DFT results

Within r²SCAN molecular dynamics, the recoil ejection of Mo from the surface of initially clean Mo(100) with 5.1 N atoms added per nm² (one trajectory following a 7.589 eV push of Mo directly away from the surface along its normal, 9 Mo-Mo and 2 Mo-N bonds holding it, 0.44 Å beneath the uppermost atom, 0.79 nm² cell at 0 K) is found to have a kinetic energy of the molybdenum atom's motion normal to the surface at 188.15 fs into the trajectory of 0.34 eV and a kinetic energy of the molybdenum atom's motion normal to the surface at 261.13 fs into the trajectory of 0.17 eV.